wurtzite GaN in P63mc, As on N's site next to Li on Ga's site, charge -1, spin 1/2, about C3v symmetry, nucleus: Ga with 3 N at 1.93 to 1.95 Å and 1 As at 2.30 Å, 2.3 Å from the atom with the most spin, mean of 3 alike; r2SCAN on HSE06 geometries; ⁶⁹Ga nuclear quadrupole coupling eQV_zz/h -7.15 MHz; net spin within the atom's Voronoi cell 0.023 electrons